{"compound": "monoclinic hafnia", "system": "N-Ta pair (N_{O}–Ta_{Hf}), in its lowest form at each charge", "method": "hybrid DFT (HSE06)", "remark": "the supercell may bias an open shell's anisotropy; not checked against measurements", "lowest principal value of the defect elastic dipole, q = -1, Fermi energy at the valence-band maximum (expansion positive) [eV]": -3.0, "P_2 (principal elastic dipole components ordered P_1 ≤ P_2 ≤ P_3, positive = expansive), q = -1, E_F = E_VBM [eV]": -2.1, "most positive principal value of the elastic dipole tensor for charge state -1, Fermi level pinned at the VBM (positive for an expansive defect) [eV]": 3.6}
{"compound": "4H-silicon carbide", "system": "B-C pair (B_{Si}–C_{i}), in its lowest form at each charge", "method": "DFT (r2SCAN)", "remark": "not checked against measurements", "lowest principal value of the defect elastic dipole, q = +1, Fermi energy at the valence-band maximum (expansion positive) [eV]": -7.4, "P_2 (principal elastic dipole components ordered P_1 ≤ P_2 ≤ P_3, positive = expansive), q = +1, E_F = E_VBM [eV]": -4.3, "most positive principal value of the elastic dipole tensor for charge state +1, Fermi level pinned at the VBM (positive for an expansive defect) [eV]": 21.6}
{"compound": "zinc-blende GaAs", "space_group": "F-43m", "system": "interstitial Pt, in the lowest form on its migration path", "method": "DFT (r2SCAN)", "remark": "this method missed its lab check", "minimum principal component of the elastic dipole tensor for q = 0 (positive = expansive) [eV]": 7.8, "median of the three elastic dipole tensor eigenvalues for the defect with charge 0 (positive when the crystal tends to expand) [eV]": 7.8, "largest principal value of the elastic dipole tensor in charge state 0 (positive for lattice expansion) [eV]": 8.1}
{"compound": "hexagonal gallium nitride", "system": "Fe-Li pair (Fe_{Ga}–Li_{Ga}), in its lowest form at each charge", "method": "DFT (r2SCAN)", "remark": "the spin is unsure; not checked against measurements", "minimum principal component of the elastic dipole tensor for q = 0 (positive = expansive) [eV]": -0.8, "median of the three elastic dipole tensor eigenvalues for the defect with charge 0 (positive when the crystal tends to expand) [eV]": -0.7, "largest principal value of the elastic dipole tensor in charge state 0 (positive for lattice expansion) [eV]": 3.9}